DFT results

When cubic LiCl (100) grown on monoclinic BiVO₄ (010) is calculated with r2SCAN+rVV10 with HSE06 band edges, the valence band step from BiVO₄ to LiCl is -0.0605 eV and the conduction band step from BiVO₄ to LiCl is 4.69 eV.
We ran r2SCAN+rVV10 with HSE06 band edges on Fm-3m LiBr(100) on P63mc BeO(10-10) and found that its valence band step from BeO to LiBr is 1.86 eV and its conduction band step from BeO to LiBr is -1.60 eV.
When cubic GaSb (100) grown on orthorhombic RuP₂ (101) is calculated with r2SCAN+rVV10 with HSE06 band edges, the valence band step from RuP₂ to GaSb is 0.812 eV and the conduction band step from RuP₂ to GaSb is 0.381 eV.
We ran r2SCAN+rVV10 with HSE06 band edges on R-3m RbLuSe2(10-11) on P63mc ZnO(10-10) and found that its valence band step from ZnO to RbLuSe₂ is 1.13 eV and its conduction band step from ZnO to RbLuSe₂ is 1.26 eV.
When hexagonal BeO (112̄0) grown on scheelite-type CaZnF₄ (101) is calculated with r2SCAN+rVV10 with HSE06 band edges, the valence band step from CaZnF₄ to BeO is 2.39 eV and the conduction band step from CaZnF₄ to BeO is 4.16 eV.
When tetragonal WO₃ (001) grown on cubic HfO₂ (110) is calculated with r2SCAN+rVV10 with HSE06 band edges, the valence band step from HfO₂ to WO₃ is -1.48 eV and the conduction band step from HfO₂ to WO₃ is -5.25 eV.
When rhombohedral MgTiO₃ (101̄4) grown on orthorhombic K₂S₃ (100) is calculated with r2SCAN+rVV10 with HSE06 band edges, the valence band step from K₂S₃ to MgTiO₃ is -2.54 eV and the conduction band step from K₂S₃ to MgTiO₃ is 0.356 eV.
We ran r2SCAN+rVV10 with HSE06 band edges on cubic MgSe (100) grown on rhombohedral La₂GeI₂ (0001) and found that its valence band step from La₂GeI₂ to MgSe is -0.275 eV and its conduction band step from La₂GeI₂ to MgSe is 1.63 eV.